{"compound": "conversion of the ring species cyclo[C(CH2CH3)(SiH)CHCHCHCH]* to cyclo[C(CH2CH3)(Si)CHCHCHCH]* with release of H* onto Ni/Si-terminated NiSi(111)", "method": "harmonic transition-state theory on optB88-vdW//rev-vdW-DF2", "remark": "the same calculation in rev-vdW-DF2 missed its lab check on barriers", "log10 of the backward rate constant in s⁻¹ (300 °C, per site at unit coverages)": 4.5}
{"compound": "amorphous multicomponent oxide with In, Ga and Zn cations in a mole ratio of 1:2:1", "system": "O atom (neighbours Ga at 1.89 Å (which has 4 O), Zn at 2.06 Å (4 O), In at 2.11 Å (5 O), In at 2.54 Å (6 O); 3.25 Å from the defect) at interstitial H (charge -1; as H on metal; nearest metals Zn at 1.5 Å, Ga at 2.1 Å, In at 3.3 Å, Zn at 3.4 Å and Ga at 3.5 Å)", "method": "HSE06 ΔSCF on r2SCAN geometries", "remark": "not checked against measurements; a learned potential made the glass; usually not the lowest form at this charge; includes a lasting rearrangement of the glass; without the cell's charged background, about 0.2 eV higher per unit of positive charge", "core-level O 1s binding-energy shift (relative to its element's mean in the defect-free film) [eV]": 0.00}
{"compound": "amorphous InGaZnO4", "system": "O atom (bonded to 1 In, 1 Ga and 1 Zn; 3.23 Å from the defect) at an O vacancy (charge +2; the missing O was bonded to 3 In; nearest metals In at 2.1 Å, In at 2.2 Å, In at 2.2 Å, Zn at 3.0 Å and In at 3.2 Å)", "method": "LAK on r2SCAN geometries", "remark": "such values missed their lab check; a learned potential made the glass", "quadrupole coupling C_Q of ¹⁷O [MHz]": 4.81}
{"compound": "gas-phase reaction WCl5 + SiH(OSiH3)3 → WHCl4 + SiCl(OSiH3)3", "system": "second reactant: a molecular model of a hydride; surface modeled: silica", "method": "transition-state theory with Eckart tunneling on PBE0-D3(BJ)//ωB97X-D3(BJ)", "remark": "not checked against measurements; strong spin-orbit coupling is left out", "log10 of the rate constant in cm³ molecule⁻¹ s⁻¹ (100 °C, high-pressure limit)": -21.1, "log10 of the rate constant in cm³ molecule⁻¹ s⁻¹ (200 °C, high-pressure limit)": -20.0, "log10 of the rate constant in cm³ molecule⁻¹ s⁻¹ (300 °C, high-pressure limit)": -19.2, "log10 of the rate constant in cm³ molecule⁻¹ s⁻¹ (400 °C, high-pressure limit)": -18.7}
{"compound": "the gas-phase reaction TiCl4(py) → TiCl4 + pyridine", "system": "py: pyridine", "method": "PBE0-D3(BJ)", "remark": "not checked against measurements", "bond dissociation enthalpy at 298 K [kJ/mol]": 63.0, "reaction entropy at 298 K and 1 bar [J/(mol K)]": 155}
{"compound": "amorphous multicomponent oxide with In, Ga and Zn cations in a mole ratio of 3:1:1", "system": "O atom (neighbours In at 2.09 Å (which has 5 O), In at 2.12 Å (5 O), In at 2.12 Å (5 O); 2.35 Å from the defect) at an O vacancy (charge 0; the missing O was bonded to 3 In and 1 Ga; nearest metals In at 1.7 Å, Ga at 1.7 Å, In at 2.6 Å, In at 2.8 Å and In at 3.5 Å)", "method": "r2SCAN with a full core hole", "remark": "such values missed their lab check; a learned potential made the glass", "shift of the onset of the O K-edge absorption (relative to the same atom without the defect) [eV]": -0.25, "shift of the centroid of the O K-edge absorption (relative to the same atom without the defect) [eV]": -0.47}
{"compound": "Mo(110) with adsorbed CH2C(O)CHCHCH", "method": "r2SCAN+rVV10//rev-vdW-DF2", "remark": "the same calculation in rev-vdW-DF2 missed its lab check", "formation energy (against CH4(g), H2O(g) and H2(g)) [eV]": 3.03}
{"compound": "bare Co(0001)", "system": "Cl atom (in ClMoO2; bonded to Mo, and to Co of the surface) of reacted MoO2Cl2 (split into ClMoO2 (on Co) and Cl (on Co)), coverage 1.19 per nm²", "method": "PBEsol ΔSCF on r2SCAN+rVV10 geometries", "remark": "its lab check passed, but had no case like this; other products may be lower", "core-level Cl 2p3/2 binding energy (from the Fermi level, calibrated to one measured line) [eV]": 198.84}
{"compound": "gas-phase reaction WCl6 + SiH4 → WHCl5 + SiH3Cl", "method": "ωB97M-V", "magnitude of the transition state's imaginary frequency [cm-1]": 100, "Si-H distance in the transition state (breaking bond) [Å]": 1.575, "W-Cl distance in the transition state (breaking bond) [Å]": 2.504, "W-H distance in the transition state (forming bond) [Å]": 1.808, "Cl-Si distance in the transition state (forming bond) [Å]": 2.678}
{"compound": "gaseous CoF2", "system": "name: cobalt difluoride", "method": "ωB97X-D3(BJ)", "zero-point energy [eV]": 0.104}
{"compound": "rutile germanium oxide", "system": "pair made of a substitutional F impurity at the O site and a substitutional As impurity at the Ge site, charge 0, atom: As with 5 O at 1.85 to 2.12 Å and 1 F at 2.31 Å, part of the defect", "method": "HSE06 ΔSCF on r2SCAN geometries", "remark": "such values missed their lab check", "core-level As 3d binding-energy shift (relative to As on Ge's site at charge +1) [eV]": -2.21}
{"compound": "an extra Ca atom in amorphous Al2O3", "system": "charge +2, mean over cells", "method": "DD-PBE0 on r2SCAN geometries", "remark": "not checked against measurements; a learned potential made the glass; may be too low, as a lower state was found", "barrier to migrate 10 Å from its lowest site [eV]": 3.96}
{"compound": "B2H6 adsorbate on β-phase Si3N4(0001) with 6.0 F and 6.0 NH per nm²", "system": "non-dissociative adsorption, θ = 0.67 nm⁻²", "method": "RPBE-D3//r2SCAN+rVV10", "remark": "not checked against measurements", "adsorption energy (negative if bound) [eV]": -0.28}
{"compound": "gaseous Mo(cyclo[C(CH2CH2)CHCHCHCHCH])(PhEt)", "system": "PhEt: ethylbenzene", "method": "ωB97M-V//ωB97X-D3(BJ)", "ground-state spin multiplicity": 2}
{"compound": "monoclinic (P21/c) HfO2 with Gd on 12.5% of the cation sites, Ce on 6.25% of the cation sites and compensating vacancies on 3.12% of the O sites", "system": "stress-free, one quasi-random Hf26Gd4Ce2O62 cell", "method": "r2SCAN+rVV10", "mean Bader charge of Gd [e]": 2.20, "mean Bader charge of Hf [e]": 2.71, "mean Bader charge of Ce [e]": 2.40, "mean Bader charge of O [e]": -1.36}
{"compound": "gas-phase electron-impact dissociative ionization BaH2 + e⁻ → H⁺ + BaH + 2e⁻", "method": "B2GP-PLYP-D3(BJ)//ωB97X-D3(BJ)", "remark": "not checked against measurements", "thermochemical threshold energy at 0 K [eV]": 15.84}
{"compound": "hydrogenated amorphous silicon-carbon alloy (a-SiC:H) with 42 at.% H (model composition Si40C44H60)", "system": "reaction Si-H + HF → Si-F + H2 of one molecule with one Si-H bond, at one 1.49 Å bond picked as typical, with the attacked Si bonded to 2 H and 2 C, and the leaving H to 1 Si, with the molecule beside it, before it reacts", "method": "r2SCAN+rVV10", "remark": "the glass is a bond-switching model", "distance from the attacked Si to the leaving H [Å]": 1.49, "distance from the attacked Si to the molecule's F [Å]": 3.31, "distance from the molecule's F to the transferred H [Å]": 0.97, "distance from the leaving H to the transferred H [Å]": 2.80}
{"compound": "gaseous PH2Me⁺", "system": "doublet, cation of: methylphosphine", "method": "ωB97X-D3(BJ)", "P-H distance (center to ligand) [Å]": 1.402, "P-C distance [Å]": 1.784, "C-P-H angle [degrees]": 114, "H-P-H angle [degrees]": 110}
{"compound": "H-passivated Si(110) with a single H bonded to every outermost Si atom", "system": "reaction PH2(tBu) → PH(tBu)* + H* (opening one of the surface's Si-Si bonds; PH2(tBu) = (tert-butyl)phosphine), 1.25 nm² periodic slab, gas held at 10 Pa", "method": "transition-state theory on optB88-vdW//r2SCAN+rVV10", "remark": "r2SCAN+rVV10 missed its lab check on sticking probabilities; the product can fall back, so it assumes a further step that takes 1 s", "log10 of the net rate per site in s⁻¹, ignoring competing reactions (150 °C)": -14.4, "log10 of the net rate per site in s⁻¹, ignoring competing reactions (250 °C)": -13.2, "log10 of the net rate per site in s⁻¹, ignoring competing reactions (350 °C)": -13.1, "log10 of the net rate per site in s⁻¹, ignoring competing reactions (450 °C)": -13.0}
{"compound": "C6H6-covered Al-terminated Al3Ti(110)", "system": "A = 1.87 nm²", "method": "rev-vdW-DF2", "remark": "not checked against measurements", "mean adsorption energy per adsorbate (negative if bound) (0.5 per nm²) [eV]": -0.52, "mean adsorption energy per adsorbate (negative if bound) (1.1 per nm²) [eV]": -0.51, "mean adsorption energy per adsorbate (negative if bound) (1.6 per nm²) [eV]": -0.51, "mean adsorption energy per adsorbate (negative if bound) (2.1 per nm²) [eV]": -0.51}
{"compound": "bare Cu(100)", "system": "reaction MoOCl4 → MoOCl3* + Cl*, 1.01 nm² cell", "method": "RPBE//r2SCAN+rVV10", "remark": "not checked against measurements", "reaction energy (from the separated reactants to the adsorbed products) [eV]": -1.14}
{"compound": "neutral loss of SiH3 on electron ionization of gaseous Mg(SiH3)2 (products: Mg(SiH3)⁺ + SiH3 + 2 e⁻)", "method": "B2GP-PLYP-D3(BJ)//ωB97X-D3(BJ)", "remark": "not checked against measurements", "thermochemical threshold energy at 0 K [eV]": 8.86}
{"compound": "clean Ru(0001)", "system": "reaction Hf(NMe2)4 → Hf(NMe2)3* + NMe2* (Hf(NMe2)4 = tetrakis(dimethylamido)hafnium) at a full inhibitor layer of benzaldehyde (bound by benzaldehyde → C7H5O* + ½ H2; 2.5 per nm²), less one molecule per cell,, supercell area of 1.57 nm²", "method": "optB88-vdW//r2SCAN+rVV10", "remark": "not checked against measurements; the inhibitors move aside, over an unknown barrier", "transition-state energy (relative to the separated reactants) [eV]": 0.37, "activation barrier (from the adsorbed state) [eV]": 1.38, "shift of the transition-state energy by the inhibitor (inhibited less uninhibited surface, each at its best site) [eV]": 2.93, "reaction energy (from the separated reactants to the adsorbed products) [eV]": -1.51}
{"compound": "gas-phase dissociative ionization e⁻ + Ru(dmae) → Ru⁺ + dmae + 2 e⁻", "system": "dmae: 2-dimethylaminoethoxo", "method": "ωB97M-V//ωB97X-D3(BJ)", "remark": "not checked against measurements; a ground state's spin is unsure; an atom's spin-orbit lowering may be too small", "thermochemical threshold energy at 0 K [eV]": 10.27}